Calculated properties

According to r2SCAN, ordered Cd4.5Zn6.5AlO12 (space group P3) (far pair) has a shortest Al–Al distance of 6.003 Å.
At the r2SCAN level, Rh3Al2Pt22 (space group P1) (close pair) shows a shortest Al–Al distance of 2.933 Å.